First-principles data

Calculations on the reaction N-H* + GeH4 → N-GeH3* + H2 (first ligand exchange) on β-Si3N4(0001) with 6.0 NH2 and 6.0 NH per nm² (1.50 nm² cell) with r2SCAN+rVV10 yield an energy of the slab's highest occupied state with respect to vacuum after reaction and desorption of any gaseous byproduct of -4.43 eV, a slab LUMO energy relative to vacuum after the reaction step (any gaseous product removed) of -0.66 eV and an outward dipole moment change Δμ per cell after the reaction step, relative to the surface before it, excluding any gas-phase product of -0.15 e Å.